| Formula | Symmetry | Case | Functional | Remark | Result |
|---|---|---|---|---|---|
| diamond cubic Si | Fd-3m | Cd on Si's site, charge -1, spin 1/2, about Cs symmetry, nucleus: Si with 4 Si at 2.35 to 2.36 Å, 3.72 Å from the atom with the most spin | HSE06 hybrid DFT | sensitive to the k-mesh | Voronoi spin population of the atom 0.031 electrons; local s-channel spin population (PAW-sphere projection) 0.002 electrons; PAW-sphere p spin population of the atom 0.013 electrons; d contribution to the site's PAW-sphere spin magnetisation 0.001 electrons |
| Al,Sc-codoped polar orthorhombic (Pca2_1) ZrO2 with Al on 3.12% and Sc on 3.12% of the cation sites and compensating vacancies on 1.56% of the O sites | - | zero pressure, one Zr30AlScO63 SQS | r2SCAN meta-GGA | not checked against measurements | arithmetic mean of the Voigt and Reuss bulk moduli 194 GPa; Hill-averaged shear modulus 91 GPa |
| amorphous In-Ga-Zn-O (In:Ga:Zn = 10:1:1) | - | O atom (bonded to 4 In; 3.45 Å from the defect) at an O vacancy (charge +2; the missing O was bonded to 4 In; nearest metals In at 2.1 Å, In at 2.3 Å, In at 2.7 Å, In at 2.9 Å and In at 3.2 Å) | r2SCAN meta-GGA | not checked against measurements; a learned potential made the glass; without the cell's charged background, about 0.2 eV higher per unit of positive charge; with the core hole its sign may differ | O 1s XPS binding energy shift (initial-state approximation) referenced to the mean of all O sites in the defect-free film 0.08 eV; O 1s binding energy shift in the initial-state approximation, relative to the same atom without the defect -0.19 eV |
| wurtzite GaN doped with 16.7% Y on the cation sites | - | (0001) film, 0% epitaxial strain, one Ga40Y8N48 SQS supercell, single-domain state | DFT-LDA | the same calculation in r2SCAN+rVV10 missed its lab check | substrate-clamped piezoelectric constant d33,f in the out-of-plane direction 5.03 pm/V |